gas-phase dissociative ionization e⁻ + GaMe(nBu) → Ga(nBu)⁺ + CH3 + 2 e⁻
functional: B2GP-PLYP-D3(BJ)//ωB97X-D3(BJ)
remark: not checked against measurements
thermodynamic threshold energy at 0 K: 8.58 eV

Gd,Ti-codoped polar orthorhombic (Pca2_1) HfO2 with Gd on 6.25% and Ti on 3.12% of the cation sites and compensating vacancies on 1.56% of the O sites, fully relaxed, single Hf29Gd2TiO63 SQS
functional: HSE06
remark: not checked against measurements
polycrystalline bulk modulus in the Hill approximation: 184 GPa
arithmetic mean of the Voigt and Reuss shear moduli: 99 GPa

SiCH3 adsorbed on Mo(110) precovered with 12.5 C per nm², 1.12 nm² cell
functional: RPBE//rev-vdW-DF2
remark: the same calculation in rev-vdW-DF2 missed its lab check on clean surfaces; the surface itself rearranges; the layer rearranges into a lower form than its reference; the layer has a lower arrangement that the search missed; may include a further rebuilding of the surface
energy of formation from CH4(g), SiH4(g) and H2(g): -0.98 eV
adsorption energy relative to that on the clean surface (positive = destabilized): -0.08 eV

surface reaction TiF4_ads + H_ads → TiF3_ads + HF_ads on Si-terminated C54-TiSi2(111)
functional: harmonic transition-state theory on r²SCAN+rVV10//rev-vdW-DF2
remark: the same calculation in rev-vdW-DF2 missed its lab check on barriers; the saddle is only one stage's, and another may be higher; DFT didn't follow the whole path
log10 of the forward rate coefficient in s⁻¹ per surface site at 200 °C, for unit coverages of the reactants: -2.8
log10 of the forward rate coefficient in s⁻¹ per surface site at 300 °C, for unit coverages of the reactants: -0.1
log10 of the forward rate coefficient in s⁻¹ per surface site at 400 °C, for unit coverages of the reactants: 1.7
base-10 logarithm of the per-site reverse rate constant in s⁻¹ at 300 °C and unit coverages: 8.4

amorphous oxide of In and Zn in the atomic ratio 1:1, In atom (bonded to 6 O; 3.07 Å from the defect) at interstitial H (charge +1; as a hydroxyl; nearest metals Zn at 2.4 Å, Zn at 2.6 Å, In at 2.6 Å, In at 2.8 Å and In at 3.0 Å)
functional: HSE06 on r²SCAN geometries
remark: such values missed their lab check, which had only other elements; a learned potential made the glass
nuclear quadrupole interaction constant C_Q(¹¹⁵In): -230 MHz

gas-phase reaction W(C6H6)(CO)3 → W(CO)3 + C6H6
functional: ωB97M(2)//PBE0-D3(BJ)
remark: not checked against measurements
bond dissociation energy at 298 K (as an enthalpy): 359.4 kJ mol⁻¹

hexagonal GaN (P63mc) with Si substituting for 6.25% of the Ga atoms (2.7×10²¹ cm⁻³), periodic dopants in charge state q = 0, undoped lattice parameters from r2SCAN, w/o SOC
functional: r²SCAN
remark: not checked against measurements
root-mean-square matrix element for electron scattering by dopants, multiplied by the cell volume, at wavevector transfer 0.61 Å⁻¹ and 1.21 eV from the band edge: 33 eV Å³

P42/nmc-phase HfO2 with 6.25% Si on the cation sublattice, dopants filling neighbouring cation planes one by one, the planes normal to the c axis of the polar phase, Hf30Si2O64 supercell, zero stress
functional: HSE06 on r²SCAN+rVV10 geometries
remark: not checked against measurements; the tetragonal cell is distorted, and is tetragonal only on average
calculated electronic band gap (counting any defect levels): 6.12 eV

C (space group Fd-3m), interstitial B, charge -1, no free-carrier scattering, 1e20 defects/cm³
functional: r²SCAN + T-matrix and Boltzmann transport
remark: this method missed its lab check on dopants that give free carriers
lattice contribution to thermal conductivity at 300 K including boundary scattering with L_b = 20 nm: 62.3 W/m·K
lattice contribution to thermal conductivity at 300 K including boundary scattering with L_b = 100 nm: 169 W/m·K
lattice contribution to thermal conductivity at 300 K including boundary scattering with L_b = 1000 nm: 369 W/m·K

gaseous RhO, name: rhodium monoxide
functional: B2GP-PLYP-D3(BJ)//ωB97X-D3(BJ)
remark: the doublet is spin-contaminated, so the true gap may differ much
electronic energy of the doublet relative to the quartet: 0.34 eV

pristine (100) surface of TiN, reaction [C4H7O]* + Ru(tmm)(CO)3 → [C4H7O]Ru(tmm)(CO)2* + CO (Ru(tmm)(CO)3 = tricarbonyl(trimethylenemethane)ruthenium) at a full inhibitor layer of butanal (bound by butanal → C4H7O* + ½ H2; 5.6 per nm²), less one molecule per cell,, simulation cell cross-section 1.78 nm²
functional: optB88-vdW//r²SCAN+rVV10
remark: not checked against measurements
ΔE, separated reactants → separated products: 1.77 eV

otherwise clean Si(001)-2×1, with one C atom in the nearest like top site that isn't bonded to the site, reaction SiH2Cl* → SiHCl* + H* (decomposition of an adsorbed fragment; the group's H moves to a surface Si atom that is three or more bonds from its site, and its Si atom bonds to a surface C atom that is two bonds from its site) at the two atoms of one dimer (Si-SiH2Cl and Si-Cl), 2.36 nm² cell
functional: r²SCAN+rVV10
remark: the reference surface relaxed to a lower form
transition-state interatomic distance of the H–Si bond made in the reaction: 1.64 angstrom
transition-state interatomic distance of the Si–C bond made in the reaction: 3.12 angstrom
TS bond length of the Si–H bond that is cleaved: 1.85 angstrom
lower limit of the transition-state imaginary frequency: 396 cm⁻¹

amorphous oxide of In and Ga in the atomic ratio 1:5, O atom (bonded to 1 In and 2 Ga; 3.36 Å from the defect) at interstitial H (charge +1; as a hydroxyl; nearest metals Ga at 2.3 Å, Ga at 2.4 Å, Ga at 2.5 Å, In at 3.1 Å and In at 3.2 Å)
functional: HSE06 on r²SCAN geometries
remark: such values missed their lab check; a learned potential made the glass
nuclear quadrupole coupling constant C_Q of ¹⁷O: 5.49 MHz

scandium and tantalum co-doped tetragonal-phase ZrO2 (P42/nmc), at 3.12% and 3.12% of cation sites, respectively, fully relaxed, single Zr30ScTaO64 SQS
functional: r²SCAN+rVV10
remark: this method missed its lab check
relative energy with respect to the ferroelectric Pca2_1 phase: 29.5 meV per formula unit

the reaction SiHCl* → SiH* + Cl* on Cu(111)
functional: RPBE//rev-vdW-DF2
remark: not checked against measurements
energy of reaction with all species adsorbed separately: 0.19 eV

Al(C2H5)2Cl* → Al(C2H5)2* + Cl* on the Al-terminated Al3Ti(110) surface
functional: harmonic transition-state theory on RPBE//rev-vdW-DF2
remark: only an estimate, as no saddle converged
log10 k_f(200 °C) in s⁻¹: 11.4
log10 k_f(300 °C) in s⁻¹: 11.6
log10 k_f(400 °C) in s⁻¹: 11.7
base-10 logarithm of the per-site reverse rate constant in s⁻¹ at 300 °C and unit coverages: 10.5
log10 of the reaction probability per incident gas molecule at 300 °C: -4.4